Computed values

LAK on r2SCAN geometries run on amorphous Ga-Zn-O with Ga:Zn = 5:1, O atom (bonded to 3 Ga; 3.49 Å from the defect) at an O vacancy with two H 2.7 and 4.2 Å away (charge +2; as one H on metal and a hydroxyl; the missing O was bonded to 3 Ga; the metals nearest to the vacant site are Ga at 2.0 Å, Ga at 2.1 Å, Ga at 2.4 Å, Ga at 2.8 Å and Ga at 3.4 Å) (remark: such values missed their lab check; a learned potential made the glass) finished: quadrupole coupling C_Q of ¹⁷O = 5.09 MHz
r2SCAN+rVV10 run on lutetium-doped ZrO₂ in the polar Pca2_1 phase, Lu on 6.25% of cation sites with compensating V_O on 1.56% of O sites, (111) film, in-plane biaxial strain -2%, a single quasi-random Zr₃₀Lu₂O₆₃ configuration, best (lowest) unconstrained path found for reversing P in 32 f.u. (remark: not checked against measurements; its saddle is one of uniform reversal) finished: switching barrier = 20.7 meV per formula unit